First-principles data

When TaWS3Se in P3m1, #156 is calculated with v2-sregTM, the density of states N(E) averaged over approximately E_F ± 0.2 eV is 0.422 states/eV per atom.
We ran r²SCAN+rVV10 on ordered WSe1.5Te0.5 in P3m1, #156 ((0001)-plane biaxial strain: +3%) and found that its cell volume per atom is 23 A^3/atom.
We ran SevenNet-0 (machine-learned potential) on GaGeO3 in P-31m and found that its lowest Γ-point phonon frequency excluding acoustic modes (imaginary reported as negative) is 121.8 cm⁻¹.
When MgPb2As2 in C2/m, #12 is calculated with HSE12s, the theoretical bandgap is 0.0 eV.
When Al4GaNPAs3 in Cm is calculated with HSE06, the formation energy from the elements is -0.6 eV per atom.
When Sr4ZrPb3O12 in P-1 (+1.6% biaxial strain in the (010) plane) is calculated with r2SCAN, the static ε_r is 29.
When Bi2SiO5 in Cmc21 (-1% uniaxial strain along [100]) is calculated with DD-r²SCANH, the theoretical bandgap is 4.7 eV.
We ran r2SCAN on Ir3Zn in P-6m2, #187 (lattice parameters set to Co3Zn values) and found that its lowest Γ-point phonon frequency excluding acoustic modes (imaginary reported as negative) is 97.49 cm⁻¹.
When LaLuCu2O2S2 in P4mm, #99 is calculated with PBEsol+U, the lowest Γ-point phonon frequency excluding acoustic modes (imaginary reported as negative) is 51.05 cm⁻¹, the mean clamped-ion dielectric constant is 6.905 and the orientationally averaged refractive index in the long-wavelength limit is 2.628.
When Mn2P in P4/nmm, #129 is calculated with HSE06 (remark: not the ground state), the magnetization M is 2.9 μ_B/atom.
We ran rSCAN on TiTaW2Mo4 in P4/mmm, #123 (remark: doubtful: it includes the strain energy of another functional's geometry) and found that its formation energy from the elements is -0.1 eV per atom.
We ran PBEsol on HgCu4 in I4/m and found that its lowest Γ-point phonon frequency excluding acoustic modes (imaginary reported as negative) is 107.7 cm⁻¹.
We ran PBEsol on Ba2IrZnN in P4/mmm, #123 (uniaxially strained by -1% along [110]) (remark: without LO-TO splitting) and found that its maximum zone-center phonon frequency (no LO-TO splitting) is 822 cm⁻¹.
We ran r²SCAN+D3(BJ)+SOC on WPtCu in P4/nmm, #129 ((110)-plane biaxial strain: +2%) and found that its theoretical bandgap is 0.0 eV.
We ran HSE06 on RbClF in I4/mmm (remark: doubtful: two programs disagree under PBEsol) and found that its length of lattice vector c is 19.11 angstrom.
We ran r²SCAN+D3(BJ)-ATM+SOC on Heusler ScCu2In ((001)-plane biaxial strain: +1%) and found that its density of states N(E) averaged over approximately E_F ± 0.2 eV is 0.347 states/eV per atom, its mean magnitude of the group velocity on the Fermi surface is 6.183 10⁵ m/s, its elastic strain energy is 1.343 meV/atom and its average in-plane stress (tensile positive) is 1.322 GPa.
We ran PBEsol on NbAuB in P-62m and found that its density of states N(E) averaged over approximately E_F ± 0.2 eV is 0.712 states/eV per atom, its Voigt–Reuss–Hill shear modulus is 94.51 GPa, its VRH-averaged elastic modulus E is 250.7 GPa, its elastic modulus C11 is 358.8 GPa, its elastic modulus C12 is 184.8 GPa and its elastic modulus C13 is 196.2 GPa.
We ran r2SCAN on ordered InAs0.4Sb0.6 in R3m, #160 ((11-20)-plane biaxial strain: -0.75%) and found that its cell volume per atom is 32 A^3/atom.
When La2PTe in R-3m, #166 is calculated with SG4, the lowest Γ-point phonon frequency excluding acoustic modes (imaginary reported as negative) is 105.4 cm⁻¹.
We ran PET-OMAD-S+D3(BJ) (machine-learned potential) on CuAlSe2 in Pm, #6 (under an applied pressure of 0.5 GPa) and found that its lowest Γ-point phonon frequency excluding acoustic modes (imaginary reported as negative) is 72.93 cm⁻¹.
When Mg2Cd in C2/c, #15 is calculated with LDA, the density of states N(E) averaged over approximately E_F ± 0.2 eV is 0.322 states/eV per atom.
When CsHHfF6 in P1, #1 is calculated with WC (remark: doubtful: it includes the strain energy of another functional's geometry), the formation energy from the elements is -3.1 eV per atom.
When CdV2Te4 in C2/m, #12 is calculated with HSE06, the density of states N(E) averaged over approximately E_F ± 0.2 eV is 0.086 states/eV per atom, the spin polarization near the Fermi level is 17.00 % and the largest local magnetic moment (spin contribution) is 2.270 μB.
We ran LDA on MgLuNS in P4/mmm, #123 and found that its theoretical bandgap is 0.5 eV.
When Sr2PdPt in R3m, #160 is calculated with PBEsol, the Debye temperature from elastic constants is 140.5 K.
We ran r2SCAN on Zn6Se5O in P31m, #157 and found that its theoretical bandgap is 1.1 eV.
When MgCd3S3Se in Cm is calculated with r2SCAN, the mean clamped-ion dielectric constant is 5.173 and the orientationally averaged refractive index in the long-wavelength limit is 2.274.
When PtNiAl2 in Fm-3m, #225 is calculated with PBEsol+DMFT, the long-time d-shell moment in the paramagnet (maximum over sites) is 0.059 μB, the largest instantaneous d-shell moment m_inst is 0.925 μB and the QP mass enhancement is 1.130.
We ran PBEsol on YPdCu4 in R3m (on the lattice of YPdAu4) and found that its lowest Γ-point phonon frequency excluding acoustic modes (imaginary reported as negative) is -40.87 cm⁻¹.
We ran r2SCAN on Fr2K2Br3Cl in Pm, #6 and found that its cell volume per atom is 42 A^3/atom.
We ran PBEsol on MgNiAl2 in Cmcm, #63 and found that its Debye temperature from elastic constants is 474.1 K.
When NaTlS2 in P-6m2, #187 (lattice parameters set to NaTlSe2 values) is calculated with LDA, the theoretical direct band gap is 0.372 eV.